Calculated properties

InGaZnO4 quenched into the amorphous state at 270 K ps⁻¹, O atom (bonded to 2 Ga and 1 Zn; 3.64 Å from the defect) at an O vacancy holding one H (charge +1; as H on metal; the missing O was bonded to 1 In, 1 Ga and 1 Zn; nearest metals Ga at 2.0 Å, In at 2.1 Å, Zn at 2.7 Å, In at 3.1 Å and Ga at 3.4 Å) | r2SCAN meta-GGA (remark: not checked against measurements; a learned potential made the glass; without the cell's charged background, about 0.2 eV higher per unit of positive charge; with the core hole its sign may differ) | initial-state O 1s core-level shift (CLS) from the mean O binding energy in the defect-free film 0.36 eV | initial-state oxygen 1s core-electron binding energy minus that of the same atom without the defect -0.02 eV